DFT results

[hybrid DFT (HSE06)] diamond cubic Si [Fd-3m], Se on Si's site next to Sn on Si's site, charge +1, spin 1/2, about C3v symmetry, nucleus: Se with 3 Si at 2.51 Å and 1 Sn at 2.71 Å, part of the defect, 2.51 Å from the atom with the most spin (remark: probably depends on the cell's size; the isotropic part lacks core polarization; in a test radical the isotropic part was over 25% off the all-electron value): ⁷⁷Se isotropic hyperfine constant a_iso = 1662 MHz, ⁷⁷Se anisotropic HFCC A_dip (A∥ = A_iso + 2A_dip) = 7.68 MHz